Simulation summary

According to PBEsol, BrCl3Cs4I4Sn2 (space group C2/m) has a formation energy of -1.47 eV/atom.

At the r2SCAN level, Al5GaPd3Ru3 (space group Cmm2) shows a formation energy of -0.85 eV/atom.

At the r2SCAN level, BiPt2Y2 (space group P4/mbm) shows a formation energy of -1.18 eV/atom.

At the PBEsol level, Co4Cu (space group I4/m) shows a formation energy of 0.09 eV/atom.